orthorhombic Zr$_{6}$Ni$_{7}$Sn$_{6}$ (No. 21) (temperature: 1200) was studied in PET-OMat, where its maximum minus minimum axial CTE (300–1200 K, uMLIP MD) equals 0.1 ×10⁻⁶ K⁻¹.

triclinic Zr$_{3}$O$_{3}$N$_{2}$ (No. 2) (temperature: 1200) was studied in PET-MAD, where its maximum minus minimum axial CTE (300–1200 K, uMLIP MD) equals 1.6 ×10⁻⁶ K⁻¹.

Ca2Sc8Pt9 (R-3m) (temperature: 1200) was studied in PET-MAD, where its maximum minus minimum axial CTE (300–1200 K, uMLIP MD) equals 0.2 ×10⁻⁶ K⁻¹.

Within PET-MAD, cubic Lu$_{6}$Os$_{6}$Ga$_{16}$Si (No. 225) (temperature: 1200) is found to have a maximum minus minimum axial CTE (300–1200 K, uMLIP MD) of 0.0 ×10⁻⁶ K⁻¹.

orthorhombic Mg$_{7}$Pt$_{23}$Au$_{4}$ (No. 65) (temperature: 1200) was studied in PET-MAD, where its maximum minus minimum axial CTE (300–1200 K, uMLIP MD) equals 4.3 ×10⁻⁶ K⁻¹.

Within PET-MAD, Re23OsAl24Si24 (Amm2) (temperature: 1200) is found to have a maximum minus minimum axial CTE (300–1200 K, uMLIP MD) of 2.7 ×10⁻⁶ K⁻¹.